Simulation summary

When the reaction Hf(hfac)2* + F* + Hhfac(g) → Hf(hfac)3* + HF(g) at a top Hf atom (originally bonded to 6 F; already out on the surface, 6.3 Å from its lattice site) on fluorinated monoclinic HfO2(-111), with 18.3 F per nm² (in a rebuilt form of the surface, 1.31 nm² cell) is calculated with r2SCAN+rVV10 (remark: not checked against measurements; crowded by its periodic images; the surface has many rebuilt forms, and lower ones may exist; the surface is metastable, as it has a lower form), the reaction energy of ligand uptake is 0.37 eV.